Computed values

NaZnAl (Imma, no. 74) was studied in r2SCAN, intrinsic part, bands filled at 300 K (remark: two meshes differ by 31), where its spin Hall conductivity in r2SCAN with the spin along its own flow equals 34 ħ/e S/cm.
Sc2PbTe (R-3m, no. 166) was studied in r2SCAN+rVV10, where its volume equals 25.9 Å³ per atom.
NaGaO2 (Pna21) was studied in r²SCAN, where its bulk modulus equals 82 GPa.
Within HSE06, Li2MgZrO4 (I-4m2, no. 119) is found to have a net magnetic moment of 0.00 μB per atom.
Within r2SCAN+rVV10, CeMg2Si2-type BaPd2As2 is found to have a density of 7.62 g/cm³, an energy above competing phases of 12 meV/atom, a cohesive energy of 4.30 eV/atom and a states at Fermi level of 0.28 per eV per atom.
Th5AsS4 (Immm, no. 71) was studied in G₀W₀@r2SCAN, where its lifetime of electrons at 2 eV by G0W0 equals 7.2 fs, its inelastic mean free path of electrons at 2 eV by G0W0 equals 0.8 nm, its inelastic mean free path of electrons at 5 eV by G0W0 equals 0.4 nm, its lifetime of holes at 2 eV by G0W0 equals 3.4 fs and its inelastic mean free path of holes at 2 eV by G0W0 equals 1.92 nm.
Within r²SCAN, Sc5Co4Ag (P4/mmm) is found to have a volume of 16.4 Å³ per atom.
Cu2Al2TeS3 (C2, no. 5) was studied in r²SCAN, where its lattice thermal conductivity in its best direction at 300 K by the Boltzmann equation in r2SCAN equals 6.34 W/(m K).
Within HSE06, pyrochlore Pt2In2O7 is found to have a calculated band gap of 3.82 eV.
CuIn2PS2 (I-4m2, no. 119) was studied in HSE06, where its net magnetic moment equals 0.00 μB per atom.
Within HSE06, orthorhombic perovskite CaZrS3 is found to have a calculated least direct gap of 2.03 eV.
Ca2PbGe2 (P4/mbm) was studied in r²SCAN, where its depth of absorption at 30.4 nm by TDDFT equals 20.2 nm, its depth of absorption at 58.4 nm by TDDFT equals 74.4 nm, its reflectance at 30.4 nm by TDDFT equals 0.68 % and its reflectance at 58.4 nm by TDDFT equals 0.30 %.
Within r²SCAN, Pd8Te (I4/mmm, no. 139) is found to have a width of the hyperbolic range of photon energy of 0.00 eV, a chroma C* of 6.4, a lightness L* of 86, a redness a* of 0.00, a yellowness b* of 6 and a least plasma energy over polarisations of 4.23 eV.
Within optB86b-vdW, Ge3Te4 (R-3m, no. 166) is found to have a density of 6.30 g/cm³, an energy above competing phases of 26 meV/atom and a states at Fermi level of 0.63 per eV per atom.
Within r²SCAN, the (100) surface of Cu2ZnSiSe2S2 (C2) is found to have a surface energy of 0.43 J/m².
Ti6Al2C (Fm-3m, no. 225) was studied in G₀W₀@r2SCAN, where its lifetime of electrons at 2 eV by G0W0 equals 3.6 fs, its inelastic mean free path of electrons at 2 eV by G0W0 equals 0.6 nm, its inelastic mean free path of electrons at 5 eV by G0W0 equals 0.3 nm, its lifetime of holes at 2 eV by G0W0 equals 3.7 fs and its inelastic mean free path of holes at 2 eV by G0W0 equals 0.7 nm.
Sr2ZnGeSi2 (Pmm2, no. 25) (spin-orbit: if heavy) was studied in anisotropic Eliashberg theory in r2SCAN, where its superconducting temperature by anisotropic Eliashberg theory in r2SCAN, with any correction for spin-orbit coupling equals 1.9 K.
Within r2SCAN+rVV10, the (011) YSe2 surface (Immm, no. 71) is found to have an ionization potential of 5.81 eV.
Within r2SCAN+U, Li2FeScSi4O12 (C2, no. 5) is found to have a density of 3.23 g/cm³ and an energy above competing phases of 2 meV/atom.
Within r2SCAN, from the Fermi surface, Li4Ba3Bi4 (Immm, no. 71) is found to have a mean plasma frequency of 1.24 eV.
Within r2SCAN+rVV10, Ba2W2N5 (C2/m, no. 12) (remark: without scattering by electrons) is found to have a lattice thermal conductivity along a at 300 K by the Boltzmann equation in r2SCAN of 2.17 W/(m K), a lattice thermal conductivity along b at 300 K by the Boltzmann equation in r2SCAN of 2.62 W/(m K), a lattice thermal conductivity along c at 300 K by the Boltzmann equation in r2SCAN of 2.09 W/(m K), a mean lattice thermal conductivity with one isotope of each element at 300 K by the Boltzmann equation in r2SCAN of 2.28 W/(m K) and a lattice thermal conductivity in its best direction at 300 K by the Boltzmann equation in r2SCAN of 2.62 W/(m K).
Ba2SnSe3F2 (Pnma, no. 62) was studied in r²SCAN, where its net magnetic moment equals 0.00 μB per atom.
Within r²SCAN, SrGaSbO5 (P-1, no. 2) is found to have a shear modulus of 50 GPa and a Young's modulus of 129 GPa.
MgZn3Se4 (P-43m, no. 215) was studied in r²SCAN, where its density equals 4.71 g/cm³, its energy above competing phases equals 14 meV/atom and its cohesive energy equals 3.02 eV/atom.
Within HSE06, Li2BaTe2 (P-3m1, no. 164) is found to have a calculated least direct gap of 3.33 eV and a calculated band gap with spin-orbit coupling of 2.56 eV.
half-Heusler LaPdBi was studied in r²SCAN, where its bulk modulus equals 76 GPa.
In the lab, Ga2O3 (C2/m) shows a linear thermal expansion coefficient of 7 10⁻⁶/K. Within PBEsol, monoclinic Ga2O3 is found to have a mean linear thermal expansion at 300 K in the full quasi-harmonic approximation by PBEsol of 5.6 10⁻⁶/K and a share of the positive part of the expansion at 300 K that modes with a negative Grüneisen parameter cancel, by PBEsol of 5 %.
Within Boltzmann equation in r2SCAN, Cu2CdSiSe3S (Cm, no. 8) is found to have a share of the lattice thermal conductivity that is tunnelling between modes at 300 K by the Boltzmann equation in r2SCAN of 3.19 %, a ratio of the best direction's lattice thermal conductivity to the worst's at 300 K by the Boltzmann equation in r2SCAN of 1.19, a lattice thermal conductivity in its worst direction at 300 K by the Boltzmann equation in r2SCAN of 2.91 W/(m K), a mean width of the phonons, as a share of their frequency, at 300 K by the Boltzmann equation in r2SCAN of 3.46 % and a mean lattice thermal conductivity at 300 K by the Boltzmann equation in r2SCAN of 3.24 W/(m K).
Within r²SCAN, the (20-21) IrB3 surface (P6_3/mmc, no. 194) is found to have a surface energy of 1.77 J/m².
Within r2SCAN+rVV10, olivine-type Cd2GeO4 (Pnma, no. 62) is found to have a net magnetic moment of 0.00 μB per atom.
Sc2BiSe (R-3m, no. 166) was studied in r2SCAN, from the Fermi surface, where its mean plasma frequency equals 3.64 eV.
Nb2NiAl3 (R-3m, no. 166) was studied in r2SCAN+rVV10, where its shear modulus equals 122 GPa and its Young's modulus equals 296 GPa.